Computed values

PBEsol on HSE06 geometries run on h-BN (space group P6₃/mmc), (Hᵢ + Mg_B) complex, at the measured lattice, charge +1, spin 1/2, about C1 symmetry, nucleus: B with 3 N at 1.44 to 1.45 Å, 1.44 Å from the atom with the most spin finished: isotropic ¹¹B hyperfine coupling a = -7.13 MHz, axial ¹¹B hyperfine coupling b (A∥ = a + 2b) = 3.86 MHz, quadrupole coupling eQVzz/h of ¹¹B = 3.39 MHz, net spin on the atom (in its Voronoi cell) = 0.010 electrons